{"formula": "Hf3Ti2In", "sg": "Cmmm", "xc": "LDA", "formation energy per atom [eV/atom]": -0.1}
{"formula": "GaAl3BP5", "sg": "No. 160", "case": "(0001) plane strained biaxially by +2%, remaining dimensions unchanged", "xc": "LDA", "computed Eg [eV]": 0.8}
{"formula": "Nb5WC3N3", "sg": "No. 156", "xc": "LDA", "DOS within ~0.4 eV of EF [states/eV per atom]": 0.349}
{"formula": "TaPt intermetallic", "sg": "No. 51", "case": "under uniaxial strain of +2% in the [001] direction, other dimensions fixed", "xc": "PBEsol", "remark": "without LO-TO splitting", "ω_max(Γ) [cm^-1]": 176}
{"formula": "In3BN4", "sg": "No. 215", "case": "at 3 GPa", "xc": "r²SCAN", "unit-cell parameter a [Å]": 4.616, "crystal density [g/cm3]": 6.945, "average nearest-neighbour interatomic distance [Å]": 1.826, "minimum first-shell coordination distance d_min of B [Å]": 1.632, "maximum first-shell bond length around boron [Å]": 1.632, "(V − V0)/V0 [%]": -1.628}
{"formula": "ordered W0.5Mo0.5Si1.75Ge0.25", "sg": "No. 107", "xc": "PET-MAD-S 1.6 (machine-learned potential)", "formation energy per atom [eV/atom]": -0.3}
{"formula": "Li3Zr3PdPt2Ga3", "sg": "No. 44", "xc": "r2SCAN+D3(BJ)-ATM", "formation energy per atom [eV/atom]": -0.9}
{"formula": "ordered Ge0.25Si0.75", "sg": "No. 59", "case": "biaxial ε∥ = +1.5%, (001) plane", "xc": "GFN1-xTB (tight binding)", "elastic strain energy [meV atom⁻¹]": 3.772, "mean in-plane stress σ∥ (positive = tensile) [GPa]": 1.747}